Task: estimate the transition-state theory on r²SCAN+rVV10 (no better than guessing on published processes) result for the initial uptake of tetrakis(ethylmethylamido)hafnium with no inhibitor on bare Cu(111) against amorphous Al₂O₃ having 7.2 F·nm⁻² (partial pressure of the precursor: 10 Pa) (remark: this method missed its lab check on sticking probabilities; first steps on ideal surfaces, not a film's selectivity; one patch of a glass that a learned potential made; the slab has a lower form; this approach missed its lab check on selectivity; uptake on Cu(111) may be too high; uptake on fluorinated Al2O3 may be too high).
Answer: log10 of the uptake rate on Cu(111) over that on fluorinated Al₂O₃ at 150 °C 0.0, log10 of the uptake rate on Cu(111) over that on fluorinated Al₂O₃ at 250 °C 0.0 and log10 of the uptake rate on Cu(111) over that on fluorinated Al₂O₃ at 350 °C 0.0